Simulation summary

Calculations on Ag4Ge2MnNiS8 [Amm2] with PBEsol+DMFT yield a largest long-lived d-shell local moment in the paramagnetic state of 4.433 μ_B and a largest instantaneous d-shell magnetic moment of 4.485 μ_B.

Calculations on SrPdCl6 [R-3m] with PBEsol+DMFT yield a largest long-lived d-shell local moment in the paramagnetic state of 0.037 μ_B and a largest instantaneous d-shell magnetic moment of 1.062 μ_B.

With PBEsol+DMFT, we obtain for ScCo2Sn [P4/mmm] (P4/mmm order with 67% unlike pairs) a largest long-lived d-shell local moment in the paramagnetic state of 0.299 μ_B, a largest instantaneous d-shell magnetic moment of 1.392 μ_B and a mass enhancement factor of 1.614.

Calculations on LiNbTe2 [P6_3/mmc] with PBEsol+DMFT yield a largest long-lived d-shell local moment in the paramagnetic state of 0.000 μ_B and a largest instantaneous d-shell magnetic moment of 1.757 μ_B.

With PBEsol+DMFT, we obtain for MoVS2Se2 [P-6m2] a largest long-lived d-shell local moment in the paramagnetic state of 0.539 μ_B, a largest instantaneous d-shell magnetic moment of 1.830 μ_B and a mass enhancement factor of 1.449.

With PBEsol+DMFT, we obtain for Cu2GaMnSe4 [I-42m] a largest long-lived d-shell local moment in the paramagnetic state of 4.238 μ_B and a largest instantaneous d-shell magnetic moment of 4.314 μ_B.

Calculations on MnMo2 [I4/mmm] (at the lattice parameters of Nb2Mn) with PBEsol+DMFT yield a largest long-lived d-shell local moment in the paramagnetic state of 2.451 μ_B and a largest instantaneous d-shell magnetic moment of 3.036 μ_B.

Calculations on Ti3Co2Au3 [P-62m] (at 8 GPa) with PBEsol+DMFT yield a largest long-lived d-shell local moment in the paramagnetic state of 0.124 μ_B, a largest instantaneous d-shell magnetic moment of 1.630 μ_B and a mass enhancement factor of 1.204.